1. tetragonal In3GaSb4 in I-42m, under uniaxial strain of +1% in the [110] direction: PBEsol energy relative to the unstrained cell 0.579 meV/atom, uniaxial stress, positive in tension 0.570 GPa
2. tetragonal CoCuAl2 in I4/mmm, under uniaxial strain of -1% in the [110] direction: PET-OMAD-S (machine-learned potential) energy relative to the unstrained cell 0.337 meV/atom, uniaxial stress, positive in tension -0.907 GPa
3. trigonal In5AlN4P2 in P3m1, under uniaxial strain of +1% in the [11-20] direction: PET-OMat-S (machine-learned potential) energy relative to the unstrained cell 0.434 meV/atom, uniaxial stress, positive in tension 0.813 GPa
4. rhombohedral MgPbSSe in R3m, under uniaxial strain of -2.4% in the [0001] direction: PET-OMat-S (machine-learned potential) energy relative to the unstrained cell 3.070 meV/atom, uniaxial stress, positive in tension -1.677 GPa